DFT results

[PBEsol] tetragonal LaAuZn3 in #107, lattice fixed to that of SrAuZn3: resistivity times mean free path, ρλ (along c) = 15.42 10⁻¹⁶ Ω m²
[rev-vdW-DF2] hexagonal CaPdGe in #194: calculated band gap = 0.00 eV